Calculated properties

compound  space group  case  method  remark  result
tetragonal PbTiO3  -  platinum on the titanium site  DFT-HSE06  -  shortest Pt–O bond length, q = -4 1.98 angstrom; displacement of Pt from the lattice site in charge state -4 1.15 angstrom
cubic Sc2O3  -  platinum in an interstitial position  DFT-r2SCAN  -  shortest Pt–O bond length, q = +4 2.03 angstrom; shortest Pt–O bond length, q = +2 2.00 angstrom; shortest Pt–O bond length, q = 0 2.00 angstrom
Zn2SnO4  P4122  platinum on the zinc site, at the 4a Wyckoff position with 6 O nearest neighbours, average distance 2.13 Å  DFT-HSE06  this charge state isn't settled  shortest Pt–O bond length, q = +2 2.00 angstrom; displacement of Pt from the lattice site in charge state +2 0.12 angstrom; shortest Pt–O bond length, q = +1 2.03 angstrom; displacement of Pt from the lattice site in charge state +1 0.11 angstrom; shortest Pt–O bond length, q = 0 2.04 angstrom; displacement of Pt from the lattice site in charge state 0 0.13 angstrom